First-principles data

At the r2SCAN meta-GGA level, LuIr2B2 [Fddd] shows a density of 13.54 g cm⁻³, an atomization energy per atom of 6.98 eV per atom and a total DOS at the Fermi energy of 0.36 per eV per atom.